Calculated properties

formula; space group; system; theory; remark; result
SrHfPtAs2; I-4m2; -; r2SCAN+rVV10; -; formation enthalpy -1.10 eV per atom
W2Ge3; I4/mmm; -; PBEsol; -; calculated band gap 0.00 eV
MgZn2O3; Immm; -; PBEsol; -; mean atomic volume 9.6 Å^3/atom
ordered In0.2Al0.8Sb0.6As0.4; I-4m2; -; PBEsol; -; "reciprocal of the direction-averaged inverse hole effective mass 0.157 mₑ; modulus of rigidity (Hill average) 30.10 GPa; E_Hill 76.82 GPa; elastic stiffness coefficient c11 103.7 GPa; elastic stiffness coefficient c12 24.98 GPa"
ScMgPt2Al; I-4m2; -; r2SCAN; -; mean atomic volume 17.9 Å^3/atom
YCo2Sn; Fm-3m; -; PBEsol+DMFT; -; "long-time d-shell moment in the paramagnet (maximum over sites) 0.620 μB; largest instantaneous d-electron local moment 1.492 μB; quasiparticle mass enhancement factor m*/mb 2.467"
Ag2CuAuSb2; P-4m2; -; r2SCAN; -; mean atomic volume 20.1 Å^3/atom
FeC2N2S2; P-1; -; vdW-DF-C09; -; net magnetization 0.00 μB per atom
MgMoRh2; P4/mmm; -; HISS; -; calculated band gap 0.00 eV
MgLi2SiTe4; I-42m; -; r2SCAN; without LO-TO splitting; maximum zone-center phonon frequency (no LO-TO splitting) 382 cm⁻¹
WCrSi2C4; P3m1; -; PBEsol; -; "elastic stiffness coefficient c13 130.8 GPa; elastic stiffness coefficient c33 477.7 GPa; elastic stiffness coefficient c44 56.00 GPa; largest local spin magnetic moment μ_spin 0.838 μB; ν_VRH 0.306; isotropic aggregate VP 7.325 km/s"
RaSrBr4; R-3m; -; PBEsol; -; calculated Eg^dir 4.411 eV
rocksalt TaC; Fm-3m; +1.5% [001]/[110] shear strain; HSE12s; -; calculated band gap 0.00 eV
TiW2Mo2C5; P3m1; -; r2SCAN+SOC; -; net magnetization 0.06 μB per atom
ordered MgS0.2Se0.8; I4/mmm; (001) in-plane biaxial strain of -0.75%; LDA; -; "mean clamped-ion dielectric constant 6.497; long-wavelength refractive index n∞ averaged over polarisation directions 2.549; birefringence Δn (ne − no) 0.003"
Al2NP; Pmc21; [010] axis strained uniaxially by -3%; r2SCAN; -; "first-shell N bond distance (max.) 1.975 Å; mean strain normal to the load axis 0.807 %"